First-principles data

- K2PdAs2 (space group Cmcm): r2SCAN+rVV10 G 14 GPa, tensile modulus 35 GPa
- Zn₁₀Pd₃ (space group Cm, monoclinic): DFT (r2SCAN) E_p,mid/E_p,max of the three principal plasma energies 0.92, flat-surface solar absorptance 35 %, luminous transmittance in daylight (10 nm film) 18 %, plasmonic figure of merit −ε′/ε″ at 532 nm 0.28, 532 nm reflectivity 61 %, polarization-dependent reflectance difference (532 nm) 2 points